Calculated properties

Q: What does DFT-PBEsol give for Ba2PtCuZn6 (R-3m, No. 166)?
A: The ΔHf is -0.28 eV atom⁻¹.

Task: estimate the PET-OMat-S (machine-learned potential) result for a (100)-oriented neptunium diarsenide surface (P4/nmm, No. 129) (t_film = 5.9 Å).
Answer: surface energy 1.19 J m-2